Simulation summary

formula	system	method	remark	result
Cu(100) (clean surface)	tetrakis(dimethylamido)hafnium adsorbed on a full inhibitor layer of aniline (bound by aniline → C6H6N* + ½ H2; 3.9 per nm²), less one molecule per cell,, 1.01 nm² cell	transition-state theory on optB88-vdW//r²SCAN+rVV10	not checked against measurements; with estimated vibrations	Arrhenius parameter Ea of molecular desorption at 250 °C 1.22 eV; log10 of the molecular desorption rate constant in s⁻¹ at 150 °C 4.6; log10 of the molecular desorption rate constant in s⁻¹ at 250 °C 7.4; log10 of the molecular desorption rate constant in s⁻¹ at 350 °C 9.2
a-HfO2 surface terminated by OH (6.7 nm⁻²), with Ru(PhEt)(Et-chd) anchored through Ru to the O of a surface O-H group whose H has moved to the Et-chd ligand	reaction Ru(PhEt)(Et-chd·H)* + H2 → RuH(PhEt)(Et-chd·H)* + H* (with that H on an atom that held the fragment), 1.19 nm² cell	ωB97M-V//r²SCAN+rVV10	not checked against measurements; a lower path may exist; one patch of a glass that a learned potential made; the precursor's own reaction is doubtful	activation barrier from the adsorbed state 1.58 eV; ETS relative to the separated reactants 1.41 eV
TiN(111), with a full layer of NH in the places of the next N	reaction N-H* + MoOCl4 → N-MoCl4(OH)*, 0.93 nm² cell, gas at 10 Pa	transition-state theory on optB88-vdW//r²SCAN+rVV10	r2SCAN+rVV10 missed its lab check on sticking probabilities; crowded by its periodic images; the adsorbed molecule is an ion; the product can fall back, so it assumes a further step that takes 1 s	log10(r_net / s⁻¹) per site at 150 °C, competing reactions neglected -17.6; log10(r_net / s⁻¹) per site at 250 °C, competing reactions neglected -14.3; log10(r_net / s⁻¹) per site at 350 °C, competing reactions neglected -12.1; log10(r_net / s⁻¹) per site at 450 °C, competing reactions neglected -10.5
amorphous SiO2 film surface with an areal OH density of 4.1/nm²	reaction [C7H5O2]* + MoO2Cl2 → Cl* + [C7H5O2]MoO2Cl at a full inhibitor layer of benzoic acid (bound by PhCOOH + OH* → C7H5O2* + H2O; 3.4 per nm²), less one molecule per cell,, 1.45 nm² cell	HSE06-D3(BJ)//r²SCAN+rVV10	not checked against measurements; a higher saddle may lie on the way; from a constrained structure, not a true saddle; one patch of a glass that a learned potential made; the slab has a lower form	ETS relative to the separated reactants 0.34 eV; activation barrier from the adsorbed state 1.41 eV
Ru(0001) (clean surface)	RuO4 adsorbed on a full inhibitor layer of (dimethylamino)dimethyl(octyl)silane (bound by SiMe2(nOct)(NMe2) → SiC12H28N* + ½ H2; 1.9 per nm²), 1.57 nm² cell	optB88-vdW//r²SCAN+rVV10	not checked against measurements; the adsorbed precursor is ionized, so this holds only at about one per cell; the inhibitors move aside, over an unknown barrier	molecular E_ads, negative for exothermic adsorption -1.36 eV
W(110) (clean surface)	reaction [C8H20NSi]* + HfCl4 → Cl* + [C8H20NSi]HfCl3* at a full inhibitor layer of (tert-butyl)(dimethylamino)dimethylsilane (bound by SiMe2(tBu)(NMe2) → SiC8H20N* + ½ H2; 2.0 per nm²), 1.48 nm² cell, gas at 10 Pa	transition-state theory on optB88-vdW//r²SCAN+rVV10	not checked against measurements; an unconfirmed saddle; with estimated vibrations	log k (base 10, k in s⁻¹) for the surface reaction from the adsorbed state at 250 °C -1.2